Computed values

a Si dangling bond (backed by two O and one Si) near the interface of SiO2 on Si0.75Ge0.25(110) strained to Si, 1.4 Å into the amorphous SiO2 from interface 1, total charge 0, reaction: Si-H + H2O → Si-OH + H2; HISS (remark: one path at one site in one model; the products have a lower arrangement; not checked against measurements); barrier height for the reverse reaction 1.97 eV; reaction energy -0.10 eV